Simulation summary

| compound | symmetry | case | theory | room-temperature width of the acceptor's emission band [eV] | defect's Huang-Rhys factor |
|---|---|---|---|---|---|
| LaAg3Sb2S6 | R3, no. 146 | Pd-on-Ag substitution | the study of a defect (r²SCAN+rVV10, along one configuration coordinate) | 0.46 | 51.1 |